zinc-blende GaSb (F-43m, cubic), wavelength: 670, thickness: 2000, diameter: 20, bias: 3, gap: HSE06, bands: semilocal by HSE06, with r²SCAN's spin-orbit correction -> calculated energy gap of the photodiode's absorbing layer 0.66 eV
BaMn₄O₁₂Sr₃ (R-3m, rhombohedral) by r²SCAN -> shear elastic modulus 125 GPa, Young's modulus E 306 GPa
CoTe₄Zn₃ (P-43m, cubic) by HSE06 -> calculated minimum direct band gap 2.24 eV, calculated band gap with SOC 1.97 eV
TiNb2O6 (P42/mnm) by r²SCAN -> E_f -2.94 eV/atom
Al₂BaGe₂Sr₂ (Immm, orthorhombic) by phonons alone in r²SCAN, at 300 K -> electron MFP at 300 K from r²SCAN 6.7 nm
NiGeSe (P213) by r²SCAN -> shear elastic modulus 71 GPa, Young's modulus E 175 GPa
As₄Br₂Cl₄F₇ORb₃ (P1, triclinic) by HSE06 -> calculated band gap 5.01 eV
KNbO₃ (Cc, monoclinic) by r²SCAN -> low-frequency dielectric constant 68.6; vs experiment: KNbO3 (perovskite, Amm2): static permittivity 700 (298 K)
As₃NNb₄ (P6₃/mmc, hexagonal), spin-orbit: if heavy by isotropic Eliashberg theory in r²SCAN -> r2SCAN superconducting transition temperature from isotropic Eliashberg theory including any spin-orbit correction 0.9 K
Bi₂Cd₅ (R-3m, rhombohedral), start: r²SCAN by G0W0 from r²SCAN -> G0W0 electron lifetime at 2 eV 10.1 fs, electron IMFP at 2 eV (G0W0) 9.6 nm, inelastic lifetime τ of 2 eV holes in the G0W0 approximation 7.2 fs, inelastic mean free path (IMFP) of 2 eV holes from G₀W₀ 7.5 nm, electron IMFP at 5 eV (G0W0) 2.6 nm
AlAs₂GaGeSi (Pmn2₁, orthorhombic) by an optimally tuned hybrid (PBE-based, with a spin-orbit correction) -> calculated E_g,dir − E_g,fund (OT hybrid functional) 0.00 eV
NbRu₂Ti (Fm-3m, cubic) by r²SCAN -> E_f -0.53 eV/atom
C₂InY₃ (130) surface (Cmcm, orthorhombic) by r²SCAN -> surface energy per unit area 0.95 J/m2
HfN (P6₃/mmc, hexagonal), nonmagnetic calculation by r²SCAN -> calculated density 13.77 g cm⁻³, atomization energy per atom 7.56 eV/atom, electronic DOS g(E_F) 0.10 per eV per atom; vs experiment: HfN (Fm-3m): density 13840 kg/m³; HfN (NaCl type, Fm-3m): cohesive energy 8.03 eV per atom
Lu3TaO7 (C2221) by r²SCAN, Reuss's bound at 300 K -> r2SCAN-calculated K_Reuss at 300 K 152.9 GPa
B₁₆La₃W₄Y (Pm, monoclinic) by r²SCAN -> E_f -0.52 eV/atom
Co₂O₉Pd₃ (P-1, triclinic) by r²SCAN -> net magnetization 0.00 μB per atom
Sr2Te5Cl2 (P-4m2) by rev-vdW-DF2 -> E_f -1.11 eV/atom
Ba3Mn7O10 (Cmcm) by harmonic phonons (r²SCAN+U, with PBEsol+U's Born charges) -> lowest optical phonon frequency at Γ from r2SCAN+U (negative if imaginary) 20 cm^-1, average vibrational frequency from r2SCAN with a Hubbard U correction 254 cm^-1, phonon zero-point energy E_ZP from r2SCAN with a Hubbard U correction 47.2 meV atom⁻¹, phonon ω_max (r2SCAN+U) 577 cm^-1, O mean force constant ⟨F⟩ from r2SCAN+U 122 N/m, O phonon band center from r2SCAN+U 341 cm^-1
AgGa₃ (P4/mmm, tetragonal) by r²SCAN+rVV10 -> shear elastic modulus 11.4 GPa, Young's modulus E 32.6 GPa
GaLiSb₂ (Pca2₁, orthorhombic) by r²SCAN+rVV10 -> E_f -0.21 eV/atom
InNaSb₄Sn₂ (I-4, tetragonal) by r²SCAN -> net magnetization 0.00 μB per atom
AgGaHfS₄ (Imma, orthorhombic) by r²SCAN+rVV10 -> calculated density 5.56 g cm⁻³, decomposition energy ΔE_d (compound minus competing phases) 154 meV atom⁻¹, atomization energy per atom 4.57 eV/atom, electronic DOS g(E_F) 0.13 per eV per atom
MnP-type SV, nonmagnetic calculation by r²SCAN -> E_f -1.04 eV/atom; vs experiment: SV (B8, P63/mmc): formation enthalpy -188 kJ/mol (298 K)